## hydroxyl-covered monoclinic HfO₂(001) with a bridging OH density of 7.6 × 10¹⁴ cm⁻², intact adsorbed MoO2Cl2, coverage = 0.95/nm2
r²SCAN on r²SCAN+rVV10 geometries results
shift of the vacuum level by the adsorbate (relative to the adsorbate-free surface): 0.58 eV

## hydroxylated anatase TiO₂(001) slab with 4.7 terminally bound OH per nm² of surface, adsorbed product of the step O-H* + SiH(NMe2)3 → O-SiH(NMe2)2* + HNMe2, coverage = 0.78/nm2
r²SCAN on r²SCAN+rVV10 geometries results
remark: the real surface's full reconstruction is left out; the product may have lower forms
shift of the vacuum level by the adsorbate (relative to the adsorbate-free surface): -0.82 eV

## silanol-terminated SiO₂ (α-cristobalite, (101) face) with 4.9 single ≡Si–OH sites per nm², intact adsorbed InMe2Cl, coverage = 0.61/nm2
r²SCAN on r²SCAN+rVV10 geometries results
shift of the vacuum level by the adsorbate (relative to the adsorbate-free surface): -0.05 eV

## (0001) surface of β-Si₃N₄ with NH₂ and NH coverages of 6.0 and 6.0 nm⁻², intact adsorbed Hf(NMe2)4, coverage = 0.67/nm2
r²SCAN on r²SCAN+rVV10 geometries results
shift of the vacuum level by the adsorbate (relative to the adsorbate-free surface): -0.05 eV